Simulation summary

Q: What does GGA-PBEsol give for ZnGaAlO4 in Imma (+1% (001) biaxial strain)?
A: The volume is 10 Å³/atom.